First-principles data

Formula, Symmetry, Functional, Result
MoWIr2Co4, Amm2, vdW-DF-cx, density of states within about 0.2 eV of the Fermi energy 0.842 states/eV per atom; spin polarization near the Fermi level 5.11 %; largest local magnetic moment (spin contribution) 0.357 Bohr magnetons
Ru5InAl4, No. 123, r2SCAN-L, density of states within about 0.2 eV of the Fermi energy 0.884 states/eV per atom
TaRhCo2, No. 123, revTPSS, density of states within about 0.2 eV of the Fermi energy 0.727 states/eV per atom; average v_F 3.309 10⁵ m/s
Y4Sb3S, Pmm2, r2SCAN+rVV10, density of states within about 0.2 eV of the Fermi energy 0.338 states/eV per atom